Ga vacancy with added 2 H near the interface of Si3N4 on the polar faces of Al0.25Ga0.75N, 3.2 Å into the Al0.25Ga0.75N from interface 1, the metal face, (0001), of Al0.25Ga0.75N against Si3N4 by TASK (remark: one site in one model; the same calculation in HSE06 missed its lab check) → (0/-1) charge transition level above the VBM of Al₀.₂₅Ga₀.₇₅N 1.00 eV
V_N defect in the interface region of Al₂O₃ on Al₀.₂₅Ga₀.₇₅N(0001), 1.5 Å into the Al0.25Ga0.75N from interface 1, the Ga face, (0001), of Al0.25Ga0.75N against Al2O3 by HISS (remark: one site in one model; a metastable level in HSE06; the defect moves or rebonds away from this site; the same calculation in HSE06 missed its lab check) → (+2/+1) charge transition level above the VBM of Al₀.₂₅Ga₀.₇₅N 2.05 eV
Ga dangling bond with three N back-bonds and added SH near the SiO₂ interface on the polar faces of Al₀.₂₅Ga₀.₇₅N, 0.6 Å into the Al0.25Ga0.75N from interface 1, the metal face, (0001), of Al0.25Ga0.75N against SiO2 by TASK (remark: one site in one model; a lower structure may be missing; the passivant also bonds to other atoms; the passivant doesn't stay bonded at the defect; the defect moves or rebonds away from this site; its depth differs with its charge; the same calculation in HSE06 missed its lab check) → (+2/+1) charge transition level above the VBM of Al₀.₂₅Ga₀.₇₅N 0.42 eV